Computed values

Within r2SCAN meta-GGA, glassy La₂O₃-HfO₂ (47.1 mol% La₂O₃, balance HfO₂) (remark: a learned potential made the glass) is found to have a static dielectric constant ε_0 of 24.2.